crystal & symmetry & theory & magnetization M [μB per atom] \\
\hline
CoCd2TeO6 & P2_1/c & r2SCAN+U & 0.00 \\